Crystal, Symmetry, Theory, Result
CdPbLi2F8, Cmmm, DFT-r2SCAN, me* 0.99 m0
Rb3La3PuS8, R-3m, r2SCAN+rVV10 shifted to the HSE06 gap, calculated excess of the optical onset over the energy gap 0.10 eV; direct optical absorption onset E_onset at 10 μm⁻¹ 4.06 eV; direct optical absorption coefficient α at λ = 589 nm 0.00 per μm; ideal solar cell efficiency for a 0.5 μm thick absorber with direct absorption only 16.0 %
In3Pd2Ba2, C2/m, DFT-r2SCAN, absorptive part of the interband relative permittivity at 0.5 eV 55; absorptive part of the interband relative permittivity at 0.75 eV 36; absorptive part of the interband relative permittivity at 1 eV 28; absorptive part of the interband relative permittivity at 1.25 eV 23; absorptive part of the interband relative permittivity at 1.5 eV 18; absorptive part of the interband relative permittivity at 2 eV 16
ordered Cs0.5K0.25Na0.25H, P2/m, r2SCAN + SOC, r²SCAN energy gap with spin-orbit interaction 2.61 eV
Cu3Ho3Sb4, I-43d, DFT-r2SCAN, modulus of elasticity in shear 56.2 GPa; elastic modulus (E) 138 GPa; Poisson coefficient 0.23; volumetric mass density 9.05 g/cm³; incompressibility K 84.9 GPa; universal anisotropy index A^U 0.00
Bi2CaS4, Cmcm, r2SCAN+rVV10, energy separation between the two highest valence bands 0.03 eV
NH4AuI3, P-1, r2SCAN+rVV10, DOS(EF) 0.073 per eV per atom
Sc3MgN, Cm, DFT-r2SCAN, DOS(EF) 0.72 per eV per atom
Cu2NbTiGe4, P4mm, DFT-r2SCAN, reflectivity for light of wavelength 450 nm 53 %; reflectivity for light of wavelength 550 nm 55 %; reflectivity for light of wavelength 633 nm 57 %; reflectivity for light of wavelength 650 nm 58 %
Zr2Au6In, C2/m, DFT-r2SCAN, mean imaginary part of the interband dielectric function from 800 to 2500 nm 34
KCaPuCl6, P-31c, r2SCAN+U, formation energy from the elements -2.50 eV/atom
Tl2Ca4O6(CO3), Imm2, DFT-r2SCAN, cell volume per atom 13.1 Å³ per atom
YPd5S, P4/mmm, DFT-r2SCAN, unscreened Drude ħω_p 2.96 eV; minimum unscreened plasma energy over polarizations 2.87 eV; solar absorptance of an opaque sample 48 %; fraction of daylight transmitted by a 10-nm-thick film 27 %; hyperbolic bandwidth 0.00 eV; mean imaginary part of the interband dielectric function from 800 to 2500 nm 25
GaVIr2, I4/mmm, DFT-r2SCAN, EFG tensor eigenvalue Vzz for V 3.58 ×10²¹ V/m²; EFG asymmetry parameter η at the V site 0.00; absolute value of eQV_zz/h at the vanadium nucleus 4.50 MHz; highest-frequency V NQR line 0.964 MHz; EFG tensor eigenvalue Vzz for Ga 1.13 ×10²¹ V/m²; EFG asymmetry parameter η at the Ga site 0.00
Au6HfMg5, Immm, DFT-r2SCAN, hyperbolic bandwidth 0.00 eV; mean imaginary part of the interband dielectric function from 800 to 2500 nm 61
ZnCr2O9P2, Pnma, r2SCAN+U, me* along b 6.6 m0; effective electron mass in the a direction 15 m0; electron effective mass me* along the c direction 37 m0